Simulation summary

## thermal ALD of W on W(110) from WOF4, then Zn(C2H5)2, doses: 10 Pa for 2 s then 100 Pa for 10 s, with 5 s purges
a mean-field microkinetic model on r2SCAN+rVV10//rev-vdW-DF2 (worse than guessing on published processes) results
remark: this model missed its lab check; saturation is unsure, as dense layers rebuild the surface; the cycles deposit an excess of the co-reactant's metal, with solid C favoured; the outcome rests on a by-product's vapour pressure, which is very unsure
net W growth per cycle (200 °C): 0.0069 atoms/nm²